DFT results

GGA-PBE predicts that CaHf2O5 in Cmcm has a density of 6.69 g/cm³ and a cohesive energy of 7.16 eV/atom.
r2SCAN meta-GGA predicts that Cs2V5O13 in I4mm has a density of 3.39 g/cm³, an energy above competing phases of -6 meV/atom and a cohesive energy of 5.66 eV/atom. When Cs2V5O13 (I4mm) is measured, the density is 3.39 g/cm³ (tetragonal).
r2SCAN meta-GGA predicts that Tm3ScS6 in R-3 has a density of 5.12 g/cm³.
GGA-PBE gives Cs2KAgTe in Cmc21 a density of 3.34 g/cm³, an energy above competing phases of 106 meV/atom and a cohesive energy of 1.97 eV/atom.